Simulation summary

Task: estimate the r2SCAN result for Al5P3Sb2 (I-4m2) (remark: without LO-TO splitting).
Answer: highest optical phonon frequency at Γ 430 cm-1

Task: estimate the PET-MAD-S 1.6 (machine-learned potential) result for TaCu (Pmmn, orthorhombic) (remark: doubtful: it relaxed to a cell whose proportions differ from the given one's by over 8%; without LO-TO splitting).
Answer: highest optical phonon frequency at Γ 202 cm-1

Q: What does PET-OMat-S (machine-learned potential) give for Pb5ZnS5Te (Cm, monoclinic) (remark: without LO-TO splitting)?
A: The highest optical phonon frequency at Γ is 296 cm-1.

Q: What does r2SCAN give for Cd3Zn2STe4 (Cm, monoclinic) (under biaxial strain of -2.4% in the (010) plane) (remark: without LO-TO splitting)?
A: The highest optical phonon frequency at Γ is 298 cm-1.